[binary-encounter-Bethe (BEB) theory on G0W0 levels//ωB97X-D3(BJ)] gaseous AlH3(PH3), name: trihydrido(phosphine)aluminium (remark: not checked against measurements): total ionisation cross section σ_ion for 100 eV electrons = 8.75 Å², total ionisation cross section σ_ion for 200 eV electrons = 6.35 Å², total ionisation cross section σ_ion for 500 eV electrons = 3.47 Å², total ionisation cross section σ_ion for 1000 eV electrons = 2.04 Å²
[r2SCAN on r2SCAN+rVV10 geometries] bare Ta(110) slab, C atom (in C8H10O2Ru; bonded to O and Ru, and to 3 Ta of the surface; one of 2 alike) of the adsorbed product of the step Ru(dmbd)(CO)3 → Ru(dmbd)(CO)2* + CO* (dmbd = 2,3-dimethylbutadiene), adsorption density 0.81 nm⁻² (remark: the product may have lower forms): initial-state ΔBE(C 1s) range across like atoms (max − min) = 0.09 eV
[one-shot HSE06 on r2SCAN+rVV10 orbitals and geometries] a free-standing (100) film of 8 cation layers cut from anatase (I41/amd) TiO2, 2×1 cell, with 4 NH3 taken up on each face per 72 Å² cell (remark: not checked against measurements; sensitive to the arrangement of H; one-shot gaps come out too wide in this compound; the k-mesh can miss a band edge): EA (average of both surfaces) = 1.35 eV, calculated band gap Eg (counting any surface states) = 4.22 eV
[r2SCAN on r2SCAN+rVV10 geometries] a free-standing (101) film of 6 cation layers cut from tetragonal (P42/nmc) Hf0.5Zr0.5O2, indexed on a 3.6 × 3.6 × 5.2 Å cell, Hf and Zr in alternate planes, 1×2 cell, bare, doped with 2 Y for Hf and 1 O vacancy per 90 Å² cell, dopants in the second cation layer at the face with the lower vacuum level before doping (remark: the same calculation in r2SCAN+rVV10 missed its lab check): segregation energy of Y dopants from mid-film sites (negative if energetically favourable) = -0.514 eV per Y
[HSE06] ordered Hf0.5Zr0.5O2 [Pc], Al-Ta pair (Al(Hf)–Ta(Hf)), polar orthorhombic phase, Hf and Zr in alternate (001) planes, charge -1, spin 1/2, about C1 symmetry, nucleus: Ta with 7 O at 1.97 to 2.34 Å, part of the defect and with the most spin (remark: transition-metal guests' couplings missed their lab check; much of the isotropic part may be the PAW potential's error; the PAW potential made test molecules' isotropic parts too large; the orbital term is left out, and may be large; the isotropic part lacks core polarization; in a test radical the isotropic part was over 25% off the all-electron value): smallest-magnitude principal value of the ¹⁸¹Ta hyperfine coupling tensor = -379 MHz, A(¹⁸¹Ta) principal component (intermediate in magnitude) = -412 MHz, principal ¹⁸¹Ta hyperfine coupling constant (largest in magnitude) = -623 MHz
[transition-state theory with Eckart tunneling on PW6B95-D3(BJ)//ωB97X-D3(BJ)] the gas-phase ligand exchange Cu(dmap)2 + Al(CH3)3 → Cu(dmap)(CH3) + Al(dmap)(CH3)2, dmap: 1-dimethylamino-2-propoxide (remark: not checked against measurements; overstated, as the saddle lies below the reactants; the pair may be trapped as a complex): log10(k∞/cm³ molecule⁻¹ s⁻¹) at 100 °C = -9.5, log10(k∞/cm³ molecule⁻¹ s⁻¹) at 200 °C = -9.7, log10(k∞/cm³ molecule⁻¹ s⁻¹) at 300 °C = -10.6, log10(k∞/cm³ molecule⁻¹ s⁻¹) at 400 °C = -11.4
[HSE06 on r2SCAN+rVV10 geometries] HfO2 (polar orthorhombic Pca2₁) doped with Gd on 12.5% of the cation sublattice and charge-balanced by vacancies on 3.12% of O sites, (001) epitaxial film, biaxial strain of +2%, alloy modelled by one Hf28Gd4O62 SQS, spatially uniform switching where the spacer layers turn polar and the polar layers turn into spacers (remark: not checked against measurements): activation barrier for ferroelectric switching = 38.7 meV per formula unit
[HSE06 on r2SCAN geometries (VASP)] GaP [F-43m], He interstitial at the (111) CTB, ortho-twin, in the 0 charge state (remark: not checked against measurements): segregation energy for the most stable site in the planar fault, with negative values meaning binding = -0.214 eV
[r2SCAN on r2SCAN+rVV10 geometries] hydroxylated α-Al2O3(0001) slab carrying 15.3 bridging OH groups per square nanometer of surface, surface O atom (bonded to H and 2 Al, and to Zr of the adsorbate; donating an H bond to O; 0.1 Å above the adsorbate-free surface's top heavy atom) beside the adsorbed product of the step O-H* + Zr(NEtMe)4 → O-Zr(NEtMe)3* + HNEtMe, adsorption density 0.73 nm⁻² (remark: the product may have lower forms): ground-state partial charge on O from Bader analysis = -1.49 e, Bader charge on core-ionised O, counting the hole's positive charge = -0.92 e
[DD-PBE0 on HSE06 geometries] wurtzite AlN [P63mc], Cr on Al's site, charge 0, spin 3/2, about Cs symmetry, nucleus: Al with 4 N at 1.85 to 1.90 Å, 3.15 Å from the atom with the most spin, mean of 2 alike: e²qQ/h of ²⁷Al = 1.96 MHz, net unpaired spin inside the atomic Voronoi polyhedron = 0.014 electrons
[transition-state theory on RPBE with PBEsol's prefactor] individual Au adatom at the Pt(111) B-step with triangular microfacets (remark: the same calculation in r2SCAN+rVV10 missed its lab check on barriers; the program warned about an electronic state): interlayer mass-transport rate per path, hopping mechanism, downward, at 25 °C = 3.1e+08 s⁻¹, interlayer mass-transport rate per path, hopping mechanism, downward, at 100 °C = 1.7e+09 s⁻¹, interlayer mass-transport rate per path, hopping mechanism, downward, at 250 °C = 1.2e+10 s⁻¹, interlayer mass-transport rate per path, hopping mechanism, downward, at 400 °C = 3.5e+10 s⁻¹
[r2SCAN with HSE06 band edges] ferroelectric LiTaO3 [R3c], Bi on Ta's site, with the pure elements as reservoirs (remark: not checked against measurements): ΔHf (EF = E_VBM + Eg/2) = 8.29 eV, most stable charge state with the Fermi level at midgap = 0.00 e